First-principles data

Crystal; Symmetry; Case; Theory; Calculated electronic band gap [eV]
BiF2Cl; Cmcm; (001) facet, d_slab = 14.3 Å; HSE06; 4.5
TlAgO2; R-3m; (11-20) facet, d_slab = 3.4 Å; HSE06; 1.9
TaSc2C2; C2/c; -; HSEsol; 0.0
NbZrSb; Pnma; (100) facet, d_slab = 11.0 Å; PBEsol; 0.0
FeHf4Si; P4/mcc; (110) facet, d_slab = 9.0 Å; HSE12s; 0.0
Cu2LaSrSb2; P-3m1; (11-20) facet, d_slab = 4.4 Å; r2SCAN; 0.0
MgSr2Ba; P4mm; -; HISS+SOC; 0.0
Pt3SrSi2; P63/mmc; (10-10) facet, d_slab = 10.9 Å; SCAN+rVV10; 0.0
Ta2Hf2S4TeSe3; -; nanosheet; PBEsol; 0.0
MoTiN2; P-3m1; (10-10) facet, d_slab = 9.8 Å; LDA; 0.0
Zr2Ta3Ge4; P21/c; -; r2SCAN+SOC; 0.0
InZnNO; Pca21; (100) facet, d_slab = 8.8 Å; HISS; 2.1
Sr2BaO3; Immm; (100) facet, d_slab = 5.5 Å; PBEsol; 1.0
Ti2PbO5; Pmmn; (100) facet, d_slab = 7.4 Å; WC; 3.0
Ba3Zr2PbO9; P-3m1; -; r2SCAN; 3.3
AlLa2Si; Amm2; -; HSE06; 0.0
Zr2IrPtSi2; Pmn21; (100) surface, 3.9 Å film; r2SCAN+rVV10+SOC; 0.0
Ag2BiSbSe4; Imma; (110) surface, 14.3 Å film; HSE06; 0.8
Ag12Sn2BiSb; I4/mmm; -; PBEsol; 0.0
SnNi2Sr2Si3; Cm; -; HSEsol; 0.0
Ir3Sc4; R-3m; (0001) facet, d_slab = 14.6 Å; HSE06; 0.0
TiCsSeS2; P-1; -; HSE06; 1.7
NbW3Mo2; P4/mmm; -; r2SCAN; 0.0
Pt8Ge; I4/mmm; (001) facet, d_slab = 5.9 Å; HSE06; 0.0